Computed values

DFT-r2SCAN run on Ni3V2S6 [P-31m, no. 162] finished: largest atomic moment = 1.39 μB, magnetisation = 0.13 T, size of the spin polarisation at Fermi level = 2 %
DFT-r2SCAN run on SbAs3Se6 [P2_1, no. 4] finished: net magnetic moment = 0.00 μB/atom
DFT-HSE06 run on Rb4LiTlO4 [I222, no. 23] finished: theoretical least direct gap = 3.02 eV
DFT-r2SCAN run on BAsS3 [P2_13, no. 198] finished: volume = 30.7 Å³/atom
r2SCANh run on K2NaInH6 [Fm-3m, no. 225] finished: net magnetic moment = 0.00 μB/atom
DFT-r2SCAN run on FeGaF6 [P2_1/c, no. 14] finished: net magnetic moment = 0.00 μB/atom
DFT-PBE run on Nb2NTe2 [R-3m, no. 166] finished: density = 7.34 g/cm³, energy above competing phases = 161 meV/atom, cohesive energy = 5.39 eV/atom, states at Fermi level = 0.53 per eV per atom
r2SCAN+U run on Au2CrO4 [I41/amd] finished: net magnetic moment = 0.00 μB/atom
DFT-PBE run on CsPdF3 [Pm-3m, no. 221] finished: density = 5.68 g/cm³, energy above competing phases = 86 meV/atom, cohesive energy = 3.43 eV/atom
DFT-r2SCAN run on CaFe2O2S2 [C2/c, no. 15] finished: formation energy = -1.61 eV/atom
DFT-r2SCAN run on Cs2AlF7 [P4/mmm, no. 123] finished: net magnetic moment = 0.00 μB/atom
DFT-HSE06 run on LuAgBr4 [P2/c, no. 13] finished: theoretical least direct gap = 4.32 eV
DFT-r2SCAN run on KCr2F6 [Fm-3m, no. 225] finished: largest atomic moment = 2.86 μB, magnetisation = 0.65 T, size of the spin polarisation at Fermi level = 100 %, lead of parallel spins over the best other order = 11.7 meV per magnetic atom
DFT-r2SCAN run on KCrF6 [R-3, no. 148] finished: density = 3.10 g/cm³, energy above competing phases = -59 meV/atom, cohesive energy = 3.90 eV/atom
DFT-PBE run on dipotassium ditelluride (KTe) [P6_3/mmc, no. 194] finished: net magnetic moment = 0.00 μB/atom
r2SCAN+rVV10 run on potassium trichlorocadmate (KCdCl3) [R-3, no. 148] finished: theoretical band gap = 4.52 eV